Calculated properties

According to r²SCAN, substitutional copper on the nickel site (site 3 of 4) in Fe₃CoNi₄ (R3m) (25% Cu) has a density of states N(E) averaged over approximately E_F ± 0.4 eV of 0.778 states/eV per atom, a spin polarisation in the vicinity of the Fermi level of -64.62 %, a total spin magnetic moment of the cell of 11.81 Bohr magnetons and a maximum site-projected spin moment of 2.803 Bohr magnetons.
According to HSE, a neutral La vacancy (site 1 of 2) in La6Rh2CoAu (R3) (30-atom cell) has a density of states N(E) averaged over approximately E_F ± 0.4 eV of 0.632 states/eV per atom.
According to rVV10, a neutral missing boron atom in TiMoB₄ (P6/mmm) (24-atom cell) has a density of states N(E) averaged over approximately E_F ± 0.4 eV of 0.312 states/eV per atom.
According to GGA-PBEsol, Nb₃SnS₆ (P6₃22) has a density of states N(E) averaged over approximately E_F ± 0.4 eV of 0.330 states/eV per atom.